Computed values

We ran r2SCAN+rVV10 on CH₅B₉Br₅Cs (space group P4/nmm) and found that its ΔHf is -0.45 eV/atom. We ran r2SCAN on Bi₄F₂O₅ (space group P2₁) and found that its ΔHf is -1.62 eV/atom.